DFT results

CH3CH on Ir(100) by rev-vdW-DF2 → smallest bond length between C of the adsorbate and Ir of the surface 2.10 angstrom, C–H bond length in the adsorbate 1.10 angstrom, C–C bond length in the adsorbate 1.50 angstrom